Within PBEsol on r2SCAN+rVV10 geometries, a free-standing (101) film of 6 cation layers cut from rutile (P42/mnm) GeO2 (2×1 cell, with 1 H2O taken up on each face per 46 Å² cell) (remark: the same calculation in r2SCAN+rVV10 missed its lab check) is found to have a surface energy γ (mean of both faces, relative to the crystal and free H2O at 0 K) of 1.09 J/m2 and an average adsorption energy E_ads per H2O molecule, referenced to the clean slab (negative if favourable) of -1.500 eV.
Within rev-vdW-DF2, an anti-aligned MgCl2-on-H-MoTe2 bilayer in the AbA BaC registry (stacking listed bottom to top, anions in uppercase, layers strained to a common in-plane lattice constant) (remark: not checked against measurements) is found to have an out-of-plane potential difference (top minus bottom, in vacuum) of 167.2 mV, a wavenumber of the rigid-layer shear mode of 16.5 cm-1 and an ω_LBM (rigid layers) of 34.4 cm-1.
The cell's unreacted O-H bonds (5, held in place) around the step O-H* + Si(nPr)Cl3 → O-SiCl3* + C3H8 on (101) surface of α-cristobalite SiO2 with 4.9 Q³ silanols/nm² (cell area 1.6 nm²) was studied in PBEsol Born charges (remark: not checked against measurements; rough, from few k-points), where its total IR absorption intensity of these bonds' stretches in the step's initial state (E-field along the surface normal) equals 34 km/mol.
CoCp(CO)2 adsorbed on a free sheet of graphene (non-dissociative adsorption, θ = 0.77 nm⁻²) was studied in RPBE-D3//r2SCAN+rVV10 (remark: not checked against measurements), where its E_ads (negative for stable adsorption) equals -0.49 eV.